When GaZn7Ca2 (Amm2) (spin-orbit: if heavy) is calculated with phonons alone in r²SCAN, at 300 K, the phonon-limited resistivity at 300 K is 21.71 μΩ cm and the mean free path of electrons at 300 K in r2SCAN, with any correction for spin-orbit coupling is 7.7 nm. We ran the Boltzmann equation for a metal (on r²SCAN's electron-phonon coupling, with PBEsol's spin-orbit correction) on PtBa2Ge3 (P6/mmm) (spin-orbit: if heavy) and found that its phonon-limited resistivity at 300 K is 92.07 μΩ cm, its phonon-limited resistivity at 300 K along the best direction in r2SCAN, with any correction for spin-orbit coupling is 74.38 μΩ cm, its ratio of the highest to the lowest resistivity by direction in r2SCAN, with any correction for spin-orbit coupling is 2.36, its mean free path of electrons at 300 K in r2SCAN, with any correction for spin-orbit coupling is 4.5 nm, its Drude lifetime of the electrons at 300 K in r2SCAN, with any correction for spin-orbit coupling is 10.2 fs and its resistivity at 300 K of a square wire 8 nm wide in r2SCAN, with any correction for spin-orbit coupling is 101.0 μΩ cm. When DyNi2Ga (Pna21) (spin-orbit: if heavy) is calculated with phonons alone in r²SCAN, at 300 K, the phonon-limited resistivity at 300 K is 101.35 μΩ cm and the mean free path of electrons at 300 K in r2SCAN, with any correction for spin-orbit coupling is 2.5 nm. When Ti4BN2 (Cmcm) (spin-orbit: if heavy) is calculated with phonons alone in r²SCAN, at 300 K, the phonon-limited resistivity at 300 K is 35.12 μΩ cm and the mean free path of electrons at 300 K in r2SCAN, with any correction for spin-orbit coupling is 5.1 nm. When Ta2Hf2C3 (R-3m) (spin-orbit: if heavy) is calculated with the Boltzmann equation for a metal (on r²SCAN's electron-phonon coupling, with PBEsol's spin-orbit correction), the phonon-limited resistivity at 300 K is 22.27 μΩ cm, the phonon-limited resistivity at 300 K along the best direction in r2SCAN, with any correction for spin-orbit coupling is 22.24 μΩ cm, the ratio of the highest to the lowest resistivity by direction in r2SCAN, with any correction for spin-orbit coupling is 1.00, the mean free path of electrons at 300 K in r2SCAN, with any correction for spin-orbit coupling is 10.2 nm, the Drude lifetime of the electrons at 300 K in r2SCAN, with any correction for spin-orbit coupling is 15.9 fs and the resistivity at 300 K of a square wire 8 nm wide in r2SCAN, with any correction for spin-orbit coupling is 47.8 μΩ cm. When Ca2Al3Ge (Cm) (spin-orbit: if heavy) is calculated with phonons alone in r²SCAN, at 300 K, the phonon-limited resistivity at 300 K is 46.34 μΩ cm and the mean free path of electrons at 300 K is 5.0 nm. When AlCo3Mn2 (P-3m1) is calculated with phonons alone in PBEsol, with the spins held in order, at 300 K, the phonon-limited resistivity at 300 K is 53.37 μΩ cm and the phonon-limited mean free path of electrons at 300 K is 3.9 nm. When Nb2TiC3 (P-3m1) (spin-orbit: if heavy) is calculated with phonons alone in r²SCAN, at 300 K, the phonon-limited resistivity at 300 K is 22.07 μΩ cm and the mean free path of electrons at 300 K in r2SCAN, with any correction for spin-orbit coupling is 4.4 nm. We ran phonons alone in r²SCAN, at 300 K on Zr8N5 (R-3m) (spin-orbit: if heavy) and found that its phonon-limited resistivity at 300 K is 51.20 μΩ cm and its mean free path of electrons at 300 K in r2SCAN, with any correction for spin-orbit coupling is 3.2 nm. When Ir3Fe5 (P4/mmm) is calculated with phonons alone in PBEsol, with the spins held in order, at 300 K, the phonon-limited resistivity at 300 K is 25.49 μΩ cm and the phonon-limited mean free path of electrons at 300 K is 4.1 nm. When Sc8N5 (R-3m) (spin-orbit: if heavy) is calculated with phonons alone in r²SCAN, at 300 K, the phonon-limited resistivity at 300 K is 25.70 μΩ cm and the mean free path of electrons at 300 K in r2SCAN, with any correction for spin-orbit coupling is 6.2 nm. When B2 CoFe is calculated with phonons alone in PBEsol, with the spins held in order, at 300 K, the phonon-limited resistivity at 300 K is 2.45 μΩ cm and the phonon-limited mean free path of electrons at 300 K is 59.9 nm. Measurements on CoFe (phase not stated) find a resistivity of 7 μΩ cm (nominal 50% Fe, 50% Co alloy (Permendur)). When AlFe8 (R-3) is calculated with phonons alone in PBEsol, with the spins held in order, at 300 K, the phonon-limited resistivity at 300 K is 21.32 μΩ cm and the phonon-limited mean free path of electrons at 300 K is 7.2 nm. We ran phonons alone in PBEsol, with the spins held in order, at 300 K on AlCoFe2 (P4/nmm) and found that its phonon-limited resistivity at 300 K is 10.49 μΩ cm and its phonon-limited mean free path of electrons at 300 K is 18.4 nm. When TiLaN2 (R-3m) (spin-orbit: if heavy) is calculated with phonons alone in r²SCAN, at 300 K, the phonon-limited resistivity at 300 K is 31.69 μΩ cm and the mean free path of electrons at 300 K is 4.2 nm. When Ta2HfC3 (P-3m1) (spin-orbit: if heavy) is calculated with the Boltzmann equation for a metal (on r²SCAN's electron-phonon coupling, with PBEsol's spin-orbit correction), the phonon-limited resistivity at 300 K is 21.45 μΩ cm, the phonon-limited resistivity at 300 K along the best direction in r2SCAN, with any correction for spin-orbit coupling is 21.25 μΩ cm, the ratio of the highest to the lowest resistivity by direction in r2SCAN, with any correction for spin-orbit coupling is 1.03, the mean free path of electrons at 300 K in r2SCAN, with any correction for spin-orbit coupling is 5.3 nm, the Drude lifetime of the electrons at 300 K in r2SCAN, with any correction for spin-orbit coupling is 6.0 fs and the resistivity at 300 K of a square wire 8 nm wide in r2SCAN, with any correction for spin-orbit coupling is 34.5 μΩ cm.